DFT results

DFT-r2SCAN predicts that an In atom (bonded to 5 O; 2.68 Å from the defect) at interstitial H (charge +1; as a hydroxyl; nearest metals In at 2.5 Å, In at 2.7 Å, In at 2.7 Å, Ga at 2.8 Å and Ga at 2.9 Å) in amorphous In-Ga oxide (In:Ga = 3:1) (remark: such values missed their lab check, which had only other elements; a learned potential made the glass; includes a lasting rearrangement of the glass) has a quadrupole coupling constant C_Q of ¹¹⁵In of 245 MHz and a ηQ of 0.47.

DFT-r2SCAN predicts that the (111) extrinsic stacking fault in BeTe (beryllium telluride) (F-43m) (periodic images 52 Å apart) (remark: not checked against measurements; a shift away from the gap comes only from the repetition) has a calculated bandgap narrowing of -0.015 eV, a valence band maximum relative to that of the perfect crystal of 0.016 eV and a conduction band offset relative to the perfect crystal (positive upward) of 0.032 eV.

ωB97M-V//ωB97X-D3(BJ) gives the gas-phase dissociation Ni(dmamp)2 → Ni(dmamp) + dmamp (dmamp: 1-dimethylamino-2-methyl-2-propoxo) (remark: not checked against measurements; the double hybrid and the other functionals disagree) a bond dissociation energy at 0 K of 4.55 eV.

PBEsol ΔSCF on r2SCAN+rVV10 geometries predicts that an F atom (in FXe; bonded to Xe) of reacted XeF2 (split into FHOXe (with OH from the slab, with no bond to the surface) and F (on Si)) on (101) surface of α-cristobalite SiO2 with a single-silanol density of 4.9 nm⁻² (surface coverage 0.61 nm⁻²) (remark: not checked against measurements; other products may be lower) has a F 1s CLS vs. Xe-bonded F in gas-phase XeF2 of -1.71 eV.

LAK on r2SCAN geometries predicts that an In atom (bonded to 6 O; 3.89 Å from the defect) at interstitial H (charge -1; as H on metal; nearest metals In at 1.7 Å, In at 1.9 Å, In at 2.7 Å, In at 2.8 Å and In at 3.4 Å) in amorphous In-Zn oxide (In:Zn = 1:1) (remark: such values missed their lab check, which had only other elements; a learned potential made the glass; usually not the lowest form at this charge; the sign means little, as η is near 1) has a quadrupole coupling constant C_Q of ¹¹⁵In of 256 MHz.

DFT (LDA) gives polar orthorhombic (Pca21) Hf0.5Zr0.5O2 with Sc on 12.5% of the cation sites and compensating vacancies on 3.12% of the O sites ((001) film at 0% biaxial strain, one quasi-random Hf14Zr14Sc4O62 cell, single domain, axis 1 the long one and 3 along the polarization as counted from fluorite) (remark: not checked against measurements; the polar phase is strongly distorted; functionals disagree widely) an e33 of -0.07 C m⁻².

HISS predicts that interstitial hydrogen in low-density amorphous InGaZnO4 (5.53 g/cm³) (168-atom model no. 8) (remark: a learned potential made the glass; not checked against measurements) has a thermodynamic transition level (+1/-1) below EC (most favorable site per charge state, only hydride configurations at q = -1) of -0.41 eV and a (+1/-1) charge transition level below the conduction band minimum, between the most stable site of each charge state of -0.05 eV.

PBEsol on HSE06 geometries gives a vacancy on the Al sublattice (V_Al) in theta-aluminum oxide (charge +1, spin 1, on the Al site with 4 O at a mean 1.77 Å, about C1 symmetry, nucleus: O with 2 Al at 1.89 to 1.90 Å, with the most spin) (remark: the state is in doubt) a ¹⁷O Fermi contact term of -14.6 MHz, a ¹⁷O dipolar hyperfine coupling T (A∥ = a_iso + 2T) of -55.7 MHz, a CQ(¹⁷O) of -12.6 MHz and a Voronoi spin population of the atom of 0.758 electrons.